Calculated properties

r²SCAN predicts that BaCu₆Al₅ (space group I-42d, No. 122) (face: (1 0 1)) has a surface energy of the lowest termination of (101) of 0.79 J/m² and a work function of the lowest termination of (101) of 2.96 eV.